Relaxed structures from a DFT study of these cases:
- (cyclopentadienyl)tris(dimethylamido)zirconium adsorbed on a full inhibitor layer of butanethiol (bound by BuSH + OH* → C4H9S* + H2O; 3.3 per nm²) on amorphous HfO2 with 6.7 OH per nm²
- the reaction [C4H9S]* + ZrCp(NMe2)3 → NMe2* + [C4H9S]Zr(C5H5)(NMe2)2 (ZrCp(NMe2)3 = (cyclopentadienyl)tris(dimethylamido)zirconium) at a full inhibitor layer of butanethiol (bound by BuSH + OH* → C4H9S* + H2O; 3.3 per nm²) on amorphous HfO2 with 6.7 OH per nm²
- the reaction O-H* + ZrCp(NMe2)3 → O-Zr(C5H5)(NMe2)2* + HNMe2 (ZrCp(NMe2)3 = (cyclopentadienyl)tris(dimethylamido)zirconium) at a full inhibitor layer of butanethiol (bound by BuSH + OH* → C4H9S* + H2O; 3.3 per nm²) on amorphous HfO2 with 6.7 OH per nm²
- (cyclopentadienyl)tris(dimethylamido)zirconium adsorbed on a full inhibitor layer of butanethiol (bound by BuSH + OH* → C4H9S* + H2O; 3.3 per nm²), less one molecule per cell, on amorphous HfO2 with 6.7 OH per nm²
- the reaction O-H* + ZrCp(NMe2)3 → O-Zr(C5H5)(NMe2)2* + HNMe2 (ZrCp(NMe2)3 = (cyclopentadienyl)tris(dimethylamido)zirconium) at a full inhibitor layer of butanethiol (bound by BuSH + OH* → C4H9S* + H2O; 3.3 per nm²), less one molecule per cell, on amorphous HfO2 with 6.7 OH per nm²
- the reaction [C4H9S]* + ZrCp(NMe2)3 → NMe2* + [C4H9S]Zr(C5H5)(NMe2)2 (ZrCp(NMe2)3 = (cyclopentadienyl)tris(dimethylamido)zirconium) at a full inhibitor layer of butanethiol (bound by BuSH + OH* → C4H9S* + H2O; 3.3 per nm²), less one molecule per cell, on amorphous HfO2 with 6.7 OH per nm²

They can include metastable forms and reference structures, such as a clean host or a free molecule. Learned potentials proposed many of the starting structures, and made any amorphous part.

A slab (C27H69Hf28N3O59S4Zr), relaxed in r2SCAN+rVV10 with the first 49 atoms held:
191
Lattice="11.0452 0 0 -0.3012 10.8186 0 0 0 35" pbc="T T F"
H 3.936 6.808 6
O 4.147 7.473 6.655
H 0.503 1.544 7.021
H 2.618 3.776 7.005
O 1.034 0.885 7.479
O 1.971 3.436 7.627
H 6.892 8.544 7.691
O 1.544 9.102 7.869
O 9.528 8.735 8.066
Hf 3.057 7.979 8.209
H 4.377 10.627 8.22
O 2.018 6.307 8.3
O 4.565 9.685 8.311
O 6.901 8.257 8.61
Hf -0.088 9.996 8.559
O 10.165 4.413 8.75
Hf 2.333 1.742 8.914
O 4.261 1.958 8.916
Hf 1.026 4.792 8.981
H 6.879 6.044 8.958
O 9.872 0.572 9.287
O 6.962 5.309 9.578
O 7.571 2.533 9.751
Hf 8.725 8.243 9.782
O 1.72 0.124 9.932
Hf 5.617 9.168 10.042
O 1.548 3.061 10.13
Hf 8.717 4.309 10.109
O 3.958 7.954 10.117
Hf 5.618 2.347 10.356
O 9.403 6.454 10.389
O 10.53 9.066 10.431
O 5.564 0.263 10.567
Hf 8.797 1.012 10.78
O 7.66 9.826 10.836
O 0.983 5.385 10.872
O 5.046 4.194 10.951
O 6.887 7.56 10.973
O 9.74 2.813 11.216
Hf 6.206 5.764 11.69
O 1.466 8.172 11.661
Hf 0.733 10.249 11.7
Hf -0.152 6.857 11.828
Hf 0.517 3.438 11.92
O 7.726 4.499 11.956
O 4.279 2.079 12.061
O 6.846 1.814 12.203
Hf 3.387 7.977 12.179
O 5.192 9.052 12.168
O 9.966 0.189 12.261
O 1.005 1.499 12.358
O 4.178 6.151 12.356
O 10.28 5.033 12.607
O 2.8 10.183 12.587
Hf 5.134 0.316 12.678
Hf 7.379 8.715 12.738
Hf 4.022 3.962 12.801
O 9.396 8.115 12.802
O 2.037 4.137 13.183
O 6.818 6.871 13.4
O 6.662 10.448 13.544
Hf 7.381 3.184 13.594
O 5.774 4.39 13.612
O 0.422 9.892 13.711
O 0.402 6.845 13.911
Hf 10.771 1.071 13.991
O 8.836 1.797 14.292
O -0.031 3.141 14.254
O 3.036 8.065 14.272
O 3.782 2.767 14.524
O 4.422 0.15 14.634
Hf 10.281 5.127 14.59
Hf 10.133 8.611 14.749
Hf 2.222 10.082 14.738
O 8.279 4.745 14.809
O 7.895 8.704 14.921
O 6.461 1.928 15.04
O 1.565 1.16 15.058
Hf 1.926 3.313 15.137
Hf 7.874 0.256 15.163
H 4.889 7.524 15.19
Hf 7.505 6.661 15.271
O 9.572 10.536 15.348
O 3.298 5.218 15.43
Hf 1.885 6.822 15.421
O 9.521 6.83 15.602
O 5.479 7.091 15.835
O 0.912 8.596 15.837
O 0.818 5.018 15.853
Hf 4.626 1.703 15.984
H 6.291 3.582 16.706
O 5.331 3.606 16.787
O 2.856 2.68 16.932
Hf 4.533 5.538 16.924
H 8.055 3.843 17.018
O 3.007 7.056 17.193
S 3.116 10.431 17.189
S 6.743 0.485 17.432
H 1.217 0.473 17.538
H 3.086 7.939 17.59
H 5.529 9.093 17.605
H 10.223 2.745 17.662
H 2.943 3.299 17.689
S 7.081 5.929 17.738
C 7.968 4.344 17.989
H 9.966 5.165 17.956
H 10.179 0.18 18.144
C 1.989 0.101 18.213
H 7.14 9.184 18.33
C 6.172 9.685 18.257
H 9.589 9.285 18.407
H 1.003 8.901 18.46
H 7.348 3.725 18.642
C 9.357 4.495 18.574
C 10.017 3.122 18.676
H 2.325 0.939 18.824
C 9.751 10.241 18.92
H 4.871 2.827 19.014
H 9.306 2.412 19.116
H 0.981 3.842 19.067
C 1.196 9.779 19.086
S 3.605 4.891 19.166
H 0.713 2.171 19.547
C 0.249 3.155 19.495
H 4.302 8.099 19.474
H 8.839 10.488 19.467
H 9.3 4.956 19.566
C 5.538 9.85 19.626
H 4.702 10.556 19.554
C 4.462 3.416 19.839
H 1.985 9.504 19.793
C -0.082 10.151 19.839
H 0.854 5.797 19.922
H 8.807 7.732 20.045
H -0.021 7.329 20.065
H 5.858 7.801 20.22
C 5.035 8.521 20.173
H 3.691 2.812 20.329
H 6.263 10.291 20.319
H 0.366 0.283 20.363
H 6.687 1.973 20.351
H 6.258 4.465 20.361
H 1.709 7.238 20.443
H 0.039 3.484 20.517
C 0.748 6.706 20.523
H 10.779 9.412 20.624
C 5.571 3.748 20.824
C 8.403 7.689 21.045
C 6.321 2.487 21.249
H 8.029 5.512 21.323
C 4.395 8.668 21.544
H 3.544 9.354 21.506
H 5.616 1.793 21.722
H 8.262 3.354 21.701
H 5.154 4.259 21.699
C 7.985 6.514 21.716
H 8.403 9.817 21.692
H 1.491 4.572 21.894
N 0.43 6.409 21.907
H 4.036 7.706 21.916
C 8.168 8.785 21.904
C 7.487 2.759 22.191
H 5.112 9.06 22.267
H 2.431 5.962 22.424
H 7.954 1.83 22.526
C 1.427 5.511 22.464
H 1.474 10.118 22.482
H 10.725 0.406 22.981
C 7.49 6.885 22.987
Zr 10.025 7.368 23.028
H 1.732 8.439 22.991
H 7.161 3.308 23.08
C 7.607 8.289 23.104
C 1.257 9.38 23.273
H 1.2 5.277 23.505
N -0.174 9.21 23.454
H 7.101 6.214 23.739
H 9.482 4.641 23.808
C 10.269 10.483 23.784
H 7.324 8.875 23.968
H 9.198 10.386 23.956
H 1.739 9.745 24.192
H 11.016 0.088 24.696
C 9.694 4.99 24.826
N 10.144 6.365 24.819
H 10.461 4.318 25.24
H 8.778 4.849 25.423
C 10.439 6.846 26.148
H 10.782 7.88 26.106
H 0.182 6.243 26.624
H 9.558 6.8 26.808

A slab (C27H69Hf28N3O59S4Zr), relaxed in r2SCAN+rVV10 with the first 49 atoms held:
191
Lattice="11.0452 0 0 -0.3012 10.8186 0 0 0 35" pbc="T T F"
H 3.936 6.808 6
O 4.147 7.473 6.655
H 0.503 1.544 7.021
H 2.618 3.776 7.005
O 1.034 0.885 7.479
O 1.971 3.436 7.627
H 6.892 8.544 7.691
O 1.544 9.102 7.869
O 9.528 8.735 8.066
Hf 3.057 7.979 8.209
H 4.377 10.627 8.22
O 2.018 6.307 8.3
O 4.565 9.685 8.311
O 6.901 8.257 8.61
Hf -0.088 9.996 8.559
O 10.165 4.413 8.75
Hf 2.333 1.742 8.914
O 4.261 1.958 8.916
Hf 1.026 4.792 8.981
H 6.879 6.044 8.958
O 9.872 0.572 9.287
O 6.962 5.309 9.578
O 7.571 2.533 9.751
Hf 8.725 8.243 9.782
O 1.72 0.124 9.932
Hf 5.617 9.168 10.042
O 1.548 3.061 10.13
Hf 8.717 4.309 10.109
O 3.958 7.954 10.117
Hf 5.618 2.347 10.356
O 9.403 6.454 10.389
O 10.53 9.066 10.431
O 5.564 0.263 10.567
Hf 8.797 1.012 10.78
O 7.66 9.826 10.836
O 0.983 5.385 10.872
O 5.046 4.194 10.951
O 6.887 7.56 10.973
O 9.74 2.813 11.216
Hf 6.206 5.764 11.69
O 1.466 8.172 11.661
Hf 0.733 10.249 11.7
Hf -0.152 6.857 11.828
Hf 0.517 3.438 11.92
O 7.726 4.499 11.956
O 4.279 2.079 12.061
O 6.846 1.814 12.203
Hf 3.387 7.977 12.179
O 5.192 9.052 12.168
O 9.965 0.189 12.262
O 1.004 1.499 12.359
O 4.177 6.15 12.357
O 10.28 5.031 12.605
O 2.8 10.184 12.589
Hf 5.131 0.316 12.68
Hf 7.377 8.717 12.737
Hf 4.021 3.962 12.803
O 9.396 8.116 12.8
O 2.037 4.135 13.186
O 6.817 6.872 13.398
O 6.66 10.45 13.544
Hf 7.378 3.185 13.595
O 5.773 4.392 13.615
O 0.423 9.894 13.71
O 0.403 6.842 13.906
Hf 10.774 1.071 13.993
O 8.836 1.799 14.29
O -0.029 3.14 14.259
O 3.041 8.064 14.268
O 3.78 2.764 14.529
O 4.422 0.147 14.64
Hf 10.282 5.125 14.587
Hf 10.133 8.611 14.744
Hf 2.224 10.079 14.741
O 8.281 4.745 14.803
O 7.896 8.704 14.919
O 6.454 1.929 15.038
O 1.569 1.158 15.06
Hf 1.926 3.315 15.144
Hf 7.873 0.261 15.161
H 4.895 7.539 15.202
Hf 7.508 6.66 15.266
O 9.57 10.536 15.348
O 3.297 5.21 15.428
Hf 1.89 6.818 15.413
O 9.522 6.83 15.598
O 5.485 7.098 15.84
O 0.914 8.593 15.825
O 0.818 5.022 15.854
Hf 4.617 1.699 15.991
H 6.28 3.57 16.71
O 5.32 3.595 16.796
O 2.851 2.676 16.943
Hf 4.539 5.54 16.919
H 8.044 3.807 17.012
O 3.024 7.065 17.172
S 3.109 10.416 17.209
S 6.752 0.516 17.434
H 1.203 0.464 17.494
H 10.226 2.759 17.632
H 3.137 7.949 17.558
H 5.606 9.097 17.649
H 2.944 3.272 17.713
S 7.08 5.905 17.721
H 9.939 5.187 17.889
H 10.154 9.853 17.851
C 7.968 4.323 17.976
C 1.603 10.803 18.18
H 1.293 8.675 18.253
H 7.239 9.25 18.313
C 6.251 9.717 18.274
C 9.363 4.511 18.531
H 10.299 7.451 18.48
C 10.089 3.174 18.642
H 7.364 3.713 18.65
C 0.997 9.556 18.822
C 10.515 9.566 18.846
H 2.2 0.726 18.922
H 0.963 4.145 18.878
H 5.033 2.981 19.112
H 9.461 2.452 19.177
S 3.642 4.968 19.186
H 8.883 8.161 19.248
C 9.975 8.191 19.218
H 0.985 2.427 19.266
C 0.387 3.335 19.33
H 9.307 4.996 19.512
H 10.151 10.333 19.538
H 4.741 10.444 19.612
H 4.634 7.971 19.666
C 5.667 9.861 19.667
H 1.386 9.424 19.838
C 4.615 3.592 19.915
H 6.285 7.876 20.234
H 10.344 7.874 20.198
H 6.346 4.801 20.306
C 5.38 8.493 20.278
H 6.357 10.424 20.305
H 6.937 2.325 20.447
H 0.259 3.579 20.388
H 3.905 2.97 20.469
H 1.376 6.818 20.736
C 5.729 4.067 20.836
H 0.839 0.928 21.086
H 8.512 9.777 21.104
C 6.601 2.907 21.315
H 10.47 5.461 21.433
H 8.439 4.038 21.498
H 8.339 7.153 21.602
H 10.224 0.722 21.659
H 5.301 4.598 21.693
C 4.889 8.588 21.713
C 1.524 7.09 21.793
H 1.958 8.092 21.822
H 3.981 9.194 21.77
H 5.998 2.219 21.92
C 0.218 0.784 21.983
C 7.811 3.383 22.108
H 4.658 7.601 22.119
C 8.369 9.328 22.076
H 2.27 6.389 22.194
H 2.368 10.684 22.238
C 8.277 7.943 22.336
H 8.433 2.55 22.442
H 5.642 9.051 22.355
C 10.754 5.715 22.467
N 0.288 7.035 22.549
H 0.331 1.697 22.592
N 0.321 10.425 22.71
H 0.424 4.946 22.797
H 7.506 3.95 22.992
H 9.864 5.626 23.093
C 1.713 10.559 23.114
C 8.256 10.016 23.309
H 8.601 0.268 23.448
Zr 10.471 8.697 23.424
C 8.125 7.774 23.731
H 2.058 9.679 23.665
H 2.166 0.618 23.761
H 8.04 6.832 24.256
C 8.107 9.056 24.333
H 0.824 6.576 25.337
N 0.153 8.556 25.355
H 8.014 9.258 25.389
H 10.618 10.542 25.721
C 0.667 7.394 26.042
C -0.044 9.668 26.258
H 1.631 7.61 26.529
H 0.9 9.97 26.738
H -0.017 7.042 26.832
H 10.288 9.431 27.065

A slab (C27H69Hf28N3O59S4Zr), relaxed in r2SCAN+rVV10 with the first 49 atoms held:
191
Lattice="11.0452 0 0 -0.3012 10.8186 0 0 0 35" pbc="T T F"
H 3.936 6.808 6
O 4.147 7.473 6.655
H 0.503 1.544 7.021
H 2.618 3.776 7.005
O 1.034 0.885 7.479
O 1.971 3.436 7.627
H 6.892 8.544 7.691
O 1.544 9.102 7.869
O 9.528 8.735 8.066
Hf 3.057 7.979 8.209
H 4.377 10.627 8.22
O 2.018 6.307 8.3
O 4.565 9.685 8.311
O 6.901 8.257 8.61
Hf -0.088 9.996 8.559
O 10.165 4.413 8.75
Hf 2.333 1.742 8.914
O 4.261 1.958 8.916
Hf 1.026 4.792 8.981
H 6.879 6.044 8.958
O 9.872 0.572 9.287
O 6.962 5.309 9.578
O 7.571 2.533 9.751
Hf 8.725 8.243 9.782
O 1.72 0.124 9.932
Hf 5.617 9.168 10.042
O 1.548 3.061 10.13
Hf 8.717 4.309 10.109
O 3.958 7.954 10.117
Hf 5.618 2.347 10.356
O 9.403 6.454 10.389
O 10.53 9.066 10.431
O 5.564 0.263 10.567
Hf 8.797 1.012 10.78
O 7.66 9.826 10.836
O 0.983 5.385 10.872
O 5.046 4.194 10.951
O 6.887 7.56 10.973
O 9.74 2.813 11.216
Hf 6.206 5.764 11.69
O 1.466 8.172 11.661
Hf 0.733 10.249 11.7
Hf -0.152 6.857 11.828
Hf 0.517 3.438 11.92
O 7.726 4.499 11.956
O 4.279 2.079 12.061
O 6.846 1.814 12.203
Hf 3.387 7.977 12.179
O 5.192 9.052 12.168
O 9.964 0.187 12.261
O 1.003 1.498 12.355
O 4.178 6.152 12.359
O 10.277 5.033 12.605
O 2.8 10.184 12.59
Hf 5.134 0.317 12.68
Hf 7.377 8.715 12.738
Hf 4.024 3.963 12.8
O 9.395 8.117 12.8
O 2.039 4.136 13.179
O 6.818 6.87 13.4
O 6.662 10.449 13.544
Hf 7.38 3.183 13.598
O 5.776 4.391 13.612
O 0.422 9.892 13.711
O 0.401 6.845 13.907
Hf 10.769 1.07 13.989
O -0.033 3.14 14.246
O 8.834 1.794 14.293
O 3.038 8.066 14.272
O 3.786 2.768 14.523
O 4.421 0.151 14.64
Hf 10.278 5.123 14.585
Hf 10.131 8.612 14.745
Hf 2.222 10.084 14.74
O 8.277 4.738 14.823
O 7.892 8.703 14.921
O 6.46 1.925 15.039
O 1.564 1.162 15.051
Hf 1.926 3.309 15.131
Hf 7.871 0.253 15.165
H 4.881 7.501 15.182
Hf 7.501 6.657 15.271
O 3.302 5.219 15.426
Hf 1.884 6.823 15.417
O 9.571 10.535 15.35
O 9.517 6.831 15.592
O 0.822 5.018 15.84
O 5.47 7.074 15.831
O 0.909 8.594 15.836
Hf 4.625 1.707 15.988
H 6.312 3.594 16.722
O 5.351 3.606 16.797
O 2.861 2.687 16.921
Hf 4.522 5.526 16.928
O 2.999 7.048 17.197
S 3.083 10.452 17.205
H 8.045 3.813 17.276
S 6.737 0.486 17.436
H 1.144 0.425 17.464
H 9.929 5.404 17.552
H 3.064 7.923 17.61
H 5.525 9.093 17.611
H 2.932 3.308 17.682
S 7.058 5.98 17.75
H 10.242 2.884 17.947
C 8.072 4.5 18.131
C 1.913 0.118 18.174
H 7.135 9.186 18.336
C 6.167 9.686 18.263
H 10.148 0.475 18.352
C 9.52 4.867 18.412
H 9.508 9.572 18.421
H 0.904 8.935 18.466
C 10.381 3.645 18.729
H 0.39 3.941 18.681
H 2.192 0.998 18.757
H 4.953 2.862 19.021
H 7.6 4.001 18.981
C 9.722 10.453 19.036
S 3.541 4.835 19.144
C 1.14 9.813 19.079
H 9.565 5.567 19.251
H 4.324 8.077 19.482
C 5.534 9.848 19.633
H 4.69 10.544 19.561
H 8.837 10.663 19.642
C 4.408 3.366 19.821
H 0.843 5.828 19.802
H 1.955 9.524 19.752
C -0.086 10.219 19.894
H 8.874 7.771 19.969
C 10.077 3.055 20.1
H 0.083 7.398 20.125
H 9.066 2.639 20.151
H 3.627 2.684 20.175
H 5.88 7.806 20.24
C 5.047 8.513 20.184
H 6.256 10.298 20.324
H 10.769 2.251 20.351
H 0.451 0.304 20.468
C 0.807 6.673 20.502
H 1.802 7.141 20.466
H 6.656 2.028 20.587
H 6.063 4.466 20.63
H 10.751 9.448 20.643
H 10.17 3.827 20.87
C 5.356 3.699 20.961
H 8.174 5.414 21.04
C 8.455 7.622 20.953
C 6.103 2.454 21.434
C 8.074 6.379 21.514
C 4.395 8.658 21.549
H 3.533 9.329 21.502
H 1.368 4.344 21.649
H 5.378 1.686 21.731
H 4.796 4.144 21.791
N 0.47 6.253 21.848
H 8.348 9.687 21.769
H 4.05 7.693 21.927
C 8.158 8.632 21.894
H 7.807 3.477 22.3
C 1.389 5.229 22.304
H 2.427 5.596 22.291
H 5.1 9.068 22.275
C 7.057 2.735 22.586
H 1.462 10.025 22.568
C 7.536 6.624 22.799
H 7.59 1.834 22.898
Zr 10.045 7.187 22.958
C 7.591 8.017 23.034
H 1.748 8.321 22.968
H 10.644 0.22 23.101
H 1.148 4.919 23.322
C 1.252 9.232 23.304
H 6.522 3.125 23.455
H 7.158 5.878 23.483
N -0.176 9.018 23.46
H 9.481 4.432 23.702
H 7.266 8.517 23.936
C 10.229 10.25 23.865
H 9.165 10.107 24.049
H 1.715 9.544 24.252
C 9.706 4.771 24.72
N 10.163 6.144 24.723
H 10.676 10.641 24.791
H 10.474 4.091 25.119
H 8.796 4.63 25.326
H -0.203 7.631 26.022
C 10.492 6.599 26.054
H 0.239 5.981 26.503
H 9.625 6.55 26.732

A slab (C16H46Hf28O59S4), relaxed in r2SCAN+rVV10 with the first 49 atoms held:
153
Lattice="11.0452 0 0 -0.3012 10.8186 0 0 0 30" pbc="T T F"
H 3.936 6.808 6
O 4.147 7.473 6.655
H 0.503 1.544 7.021
H 2.618 3.776 7.005
O 1.034 0.885 7.479
O 1.971 3.436 7.627
H 6.892 8.544 7.691
O 1.544 9.102 7.87
O 9.528 8.735 8.066
Hf 3.057 7.979 8.209
H 4.377 10.627 8.22
O 2.018 6.307 8.3
O 4.565 9.685 8.312
O 6.901 8.257 8.61
Hf -0.088 9.996 8.559
O 10.165 4.413 8.75
Hf 2.333 1.742 8.914
O 4.261 1.958 8.916
Hf 1.026 4.792 8.981
H 6.879 6.044 8.958
O 9.872 0.572 9.287
O 6.962 5.309 9.578
O 7.571 2.533 9.751
Hf 8.725 8.243 9.782
O 1.72 0.124 9.932
Hf 5.617 9.168 10.042
O 1.548 3.061 10.13
Hf 8.717 4.309 10.109
O 3.958 7.954 10.117
Hf 5.618 2.347 10.356
O 9.403 6.454 10.389
O 10.53 9.066 10.431
O 5.564 0.263 10.567
Hf 8.797 1.012 10.78
O 7.66 9.826 10.836
O 0.983 5.385 10.872
O 5.046 4.194 10.951
O 6.887 7.56 10.973
O 9.74 2.813 11.216
Hf 6.206 5.764 11.69
O 1.466 8.172 11.661
Hf 0.733 10.249 11.7
Hf -0.152 6.857 11.828
Hf 0.517 3.438 11.92
O 7.726 4.499 11.956
O 4.279 2.079 12.061
O 6.846 1.814 12.203
Hf 3.387 7.977 12.179
O 5.192 9.052 12.168
O 9.963 0.189 12.262
O 1.003 1.498 12.357
O 4.176 6.15 12.358
O 10.278 5.031 12.604
O 2.8 10.185 12.589
Hf 5.133 0.316 12.68
Hf 7.377 8.715 12.739
Hf 4.023 3.962 12.802
O 9.394 8.116 12.801
O 2.039 4.131 13.184
O 6.816 6.871 13.401
O 6.66 10.449 13.545
Hf 7.378 3.184 13.599
O 5.774 4.392 13.615
O 0.421 9.892 13.71
O 0.4 6.846 13.903
Hf 10.771 1.07 13.99
O 8.834 1.796 14.292
O -0.031 3.139 14.252
O 3.041 8.064 14.265
O 3.786 2.766 14.532
O 4.422 0.15 14.642
Hf 10.283 5.124 14.584
Hf 10.131 8.613 14.746
Hf 2.223 10.081 14.737
O 8.281 4.741 14.812
O 7.893 8.702 14.92
O 6.455 1.928 15.041
O 1.566 1.157 15.054
Hf 1.925 3.307 15.14
Hf 7.872 0.258 15.163
H 4.894 7.517 15.201
Hf 7.506 6.656 15.269
O 3.307 5.207 15.431
Hf 1.89 6.822 15.409
O 9.57 10.536 15.351
O 9.521 6.83 15.594
O 0.829 5.025 15.834
O 5.482 7.076 15.842
O 0.913 8.591 15.828
Hf 4.621 1.703 15.993
O 5.332 3.588 16.841
H 6.295 3.571 16.808
O 2.847 2.663 16.937
Hf 4.526 5.528 16.926
H 8.096 3.828 17.144
O 3.025 7.071 17.163
S 3.11 10.404 17.194
S 6.752 0.495 17.438
H 10.385 3.063 17.423
H 1.116 0.183 17.546
H 3.121 7.958 17.549
H 5.543 9.102 17.621
H 2.921 3.281 17.697
H 9.915 5.515 17.691
S 7.084 5.942 17.748
C 8.094 4.439 18.055
H 7.195 9.18 18.249
C 6.226 9.682 18.244
C 1.626 10.719 18.219
H 9.796 10.46 18.277
C 10.44 3.55 18.409
C 9.536 4.782 18.408
H 1.167 8.631 18.382
H 0.43 3.885 18.525
H 9.674 8.712 18.487
H 7.603 3.875 18.849
H 2.151 0.76 18.854
C 9.788 9.661 19.022
H 4.894 2.951 19.137
S 3.477 4.922 19.135
C 1.287 9.489 19.05
H 9.116 2.084 19.34
H 9.565 5.268 19.389
H 10.83 1.722 19.5
C 10.101 2.534 19.492
H 4.623 7.941 19.581
H 8.902 9.806 19.644
H 4.771 10.439 19.622
H 2.131 9.267 19.713
C 5.673 9.817 19.651
C 4.452 3.577 19.916
C 0.009 9.65 19.872
C 5.335 8.452 20.241
H 6.151 4.827 20.311
H 6.232 7.823 20.25
H 6.397 10.341 20.286
H 6.846 2.416 20.516
H 3.739 2.961 20.472
H 10.114 3.003 20.479
H 0.067 10.567 20.469
H -0.049 8.824 20.587
C 5.539 4.092 20.845
C 6.423 2.964 21.367
C 4.744 8.542 21.639
H 3.84 9.157 21.643
H 8.161 4.203 21.732
H 5.082 4.631 21.682
H 5.808 2.238 21.913
H 4.475 7.554 22.016
C 7.544 3.473 22.262
H 5.452 8.992 22.339
H 8.197 2.663 22.593
H 7.144 3.968 23.15

A slab (C16H46Hf28O59S4), relaxed in r2SCAN+rVV10 with the first 49 atoms held:
153
Lattice="11.0452 0 0 -0.3012 10.8186 0 0 0 30" pbc="T T F"
H 3.936 6.808 6
O 4.147 7.473 6.655
H 0.503 1.544 7.021
H 2.618 3.776 7.005
O 1.034 0.885 7.479
O 1.971 3.436 7.627
H 6.892 8.544 7.691
O 1.544 9.102 7.87
O 9.528 8.735 8.066
Hf 3.057 7.979 8.209
H 4.377 10.627 8.22
O 2.018 6.307 8.3
O 4.565 9.685 8.312
O 6.901 8.257 8.61
Hf -0.088 9.996 8.559
O 10.165 4.413 8.75
Hf 2.333 1.742 8.914
O 4.261 1.958 8.916
Hf 1.026 4.792 8.981
H 6.879 6.044 8.958
O 9.872 0.572 9.287
O 6.962 5.309 9.578
O 7.571 2.533 9.751
Hf 8.725 8.243 9.782
O 1.72 0.124 9.932
Hf 5.617 9.168 10.042
O 1.548 3.061 10.13
Hf 8.717 4.309 10.109
O 3.958 7.954 10.117
Hf 5.618 2.347 10.356
O 9.403 6.454 10.389
O 10.53 9.066 10.431
O 5.564 0.263 10.567
Hf 8.797 1.012 10.78
O 7.66 9.826 10.836
O 0.983 5.385 10.872
O 5.046 4.194 10.951
O 6.887 7.56 10.973
O 9.74 2.813 11.216
Hf 6.206 5.764 11.69
O 1.466 8.172 11.661
Hf 0.733 10.249 11.7
Hf -0.152 6.857 11.828
Hf 0.517 3.438 11.92
O 7.726 4.499 11.956
O 4.279 2.079 12.061
O 6.846 1.814 12.203
Hf 3.387 7.977 12.179
O 5.192 9.052 12.168
O 9.965 0.189 12.262
O 1.005 1.499 12.36
O 4.178 6.151 12.357
O 10.28 5.032 12.606
O 2.8 10.184 12.589
Hf 5.132 0.316 12.68
Hf 7.378 8.716 12.738
Hf 4.021 3.962 12.801
O 9.396 8.116 12.801
O 2.037 4.136 13.186
O 6.819 6.871 13.399
O 6.661 10.449 13.544
Hf 7.379 3.185 13.595
O 5.773 4.391 13.613
O 0.422 9.892 13.711
O 0.4 6.844 13.908
Hf 10.774 1.071 13.993
O 8.836 1.797 14.291
O -0.03 3.14 14.257
O 3.038 8.063 14.268
O 3.782 2.768 14.529
O 4.422 0.15 14.64
Hf 10.282 5.126 14.588
Hf 10.133 8.612 14.747
Hf 2.221 10.082 14.74
O 8.28 4.743 14.808
O 7.897 8.704 14.919
O 6.457 1.929 15.039
O 1.568 1.158 15.059
Hf 1.926 3.313 15.142
Hf 7.875 0.259 15.161
H 4.897 7.538 15.196
Hf 7.508 6.66 15.267
O 3.299 5.213 15.43
Hf 1.888 6.821 15.415
O 9.572 10.537 15.35
O 9.522 6.83 15.6
O 5.485 7.097 15.837
O 0.913 8.596 15.832
O 0.819 5.02 15.853
Hf 4.624 1.704 15.988
H 6.29 3.581 16.73
O 5.329 3.603 16.8
O 2.851 2.675 16.941
Hf 4.536 5.544 16.919
H 8.115 3.854 17.06
O 3.02 7.069 17.173
S 3.119 10.414 17.195
S 6.751 0.502 17.432
H 1.176 0.339 17.569
H 3.109 7.955 17.561
H 5.546 9.109 17.63
H 2.939 3.291 17.698
S 7.082 5.929 17.734
H 10.186 2.722 17.901
C 7.978 4.356 18.025
H 9.969 5.188 18.071
C 1.665 10.803 18.232
H 7.19 9.199 18.277
C 6.219 9.698 18.254
H 9.834 10.796 18.29
H 1.046 8.755 18.384
H 9.59 9.059 18.475
H 7.337 3.731 18.65
C 9.332 4.538 18.683
H 2.256 0.816 18.877
C 10.005 3.182 18.883
C 9.764 9.991 19.024
H 4.922 2.928 19.059
H 0.973 3.949 19.137
C 1.236 9.598 19.055
S 3.591 4.951 19.165
H 9.314 2.508 19.405
H 9.206 5.041 19.648
H 4.53 8.014 19.57
H 8.884 10.188 19.64
H 4.768 10.497 19.614
C 0.266 3.295 19.652
H 2.06 9.307 19.716
C 5.65 9.847 19.653
H 0.739 2.319 19.776
C 4.509 3.528 19.873
C -0.023 9.874 19.878
H 6.131 7.828 20.238
C 5.261 8.492 20.234
H 6.843 2.232 20.335
H 6.258 4.685 20.343
H 6.38 10.347 20.3
H 3.77 2.914 20.396
H 0.115 10.789 20.465
H 0.098 3.715 20.647
H -0.154 9.063 20.6
C 5.624 3.933 20.826
C 6.466 2.729 21.238
C 4.675 8.596 21.634
H 3.799 9.251 21.643
H 5.828 1.99 21.738
H 8.282 3.836 21.654
H 5.197 4.42 21.71
H 4.363 7.618 22.003
C 7.633 3.104 22.142
H 5.402 9.009 22.337
H 8.243 2.234 22.392
H 7.281 3.548 23.076
